Compound & System & Theory & Remark & C_Q(⁶⁷Zn) [MHz] \\
\hline
InGaZnO$_{4}$ in the amorphous state & Zn atom (bonded to 5 O; to 4 O without the defect; 3.25 Å from the defect) at an O vacancy holding one H (charge -1; as H on metal; the missing O was bonded to 1 In and 2 Ga; nearest metals Ga at 1.5 Å, Zn at 1.6 Å, Zn at 2.3 Å, Ga at 2.5 Å and Ga at 3.0 Å) & HSE06 on r2SCAN geometries & such values missed their lab check; a learned potential made the glass; metals trap two of the electrons, and in HSE06 such forms are almost never as stable as charge +1 & 15.9 \\